At the PBEsol level, NiSrAs2 (space group C2/c) shows a density of electronic states g(E) within roughly 0.4 eV on either side of the Fermi level of 0.400 states/eV per atom.

At the PBEsol level, the (001) surface of Co2PtNi8 (space group C2/m) (5.4 Å film) shows a work function φ of 4.4 eV.

According to HSE06, SnY2C (space group P63/mmc) has a calculated band-gap energy of 0.0 eV.

According to r2SCAN, a neutral phosphorus monovacancy (V_P) (site 2 of 2) in ordered TaAs0.4P0.6 (space group P-6m2) (30-atom simulation cell, with respect to the elemental phases) has an E_f of 4.8 eV.

At the r2SCAN+rVV10 level, cobalt incorporated on the ruthenium sublattice (Co_Ru) in CuAgRuO4 (space group Imma) (substitution level 1/4) shows a density of electronic states g(E) within roughly 0.4 eV on either side of the Fermi level of 0.366 states/eV per atom, a spin polarisation in the vicinity of the Fermi level of -11.13 %, a net spin magnetisation per cell of 6.651 μ_B and a maximum local spin moment of 1.558 μ_B.

According to PET-OMat-S (machine-learned potential), the (001) facet of ZrMgN2 (space group Pnma) (film thickness 11.1 Å) has a γ_surf of 1.4 J m⁻².

According to PBEsol, a neutral magnesium monovacancy (v_Mg) (8-fold site) in Rh4VMg3 (space group P4/mmm) (32-atom simulation cell, with respect to the elemental phases) has an E_f of 3.4 eV.

According to HISS, the (010) facet of VTiO4 (space group P21/m) (film thickness 5.5 Å) (remark: doubtful) has an ionization energy of 7.4 eV.

At the HSE06 level, the (110) facet of Pt5Ir4 (space group I4/mmm) (film thickness 11.7 Å) (remark: doubtful: it includes the strain energy of another functional's geometry) shows a γ_surf of 3.0 J m⁻².

At the r2SCAN level, CsC (space group Pnma) shows an enthalpy of formation of 0.1 eV atom⁻¹.

According to WC, MgYCo2Cu2 (space group Imm2) has a magnetic moment of 0.3 μB per atom.

According to PBEsol, AgCeSi2 (space group Cmcm) has a magnetic moment of 0.1 μB per atom.

At the PBEsol level, chromium incorporated on the iron sublattice (Cr_Fe) in Ga2Co2Ir2FeMn (space group P-4m2) (substitution level 1/4) shows a length of lattice vector a of 4.136 Å, a c lattice constant of 5.861 Å, an average distance from the dopant site to its 8 nearest neighbors of 2.533 Å and an atomic volume change ΔΩ/Ω0 of 0.064 %.

At the MACE-MPA-0 (machine-learned potential) level, the (11-20) facet of AlNbZrC (space group P-3m1) (film thickness 8.0 Å) shows a γ_surf of 2.1 J m⁻².

At the LDA level, the (100) facet of ZrCaP (space group P4/nmm) (film thickness 14.4 Å) shows a density of electronic states g(E) within roughly 0.2 eV on either side of the Fermi level of 0.648 states/eV per atom.

According to HSE06, nitrogen incorporated on the phosphorus sublattice (N_P) (site 1 of 2) in ordered Ga0.5Al0.5P0.5Sb0.5 (space group Pm) (substitution level 1/8) (remark: doubtful: it includes the strain energy of another functional's geometry) has an energy of substitution of 1.1 eV.